DFT results

formula & symmetry & system & functional & average distance d$_{avg}$ from Zr to the 7 nearest atoms [Å] \\
\hline
HfZrGe2 & Pmc21 & 2 + 2 superlattice & r2SCAN meta-GGA & 2.818 \\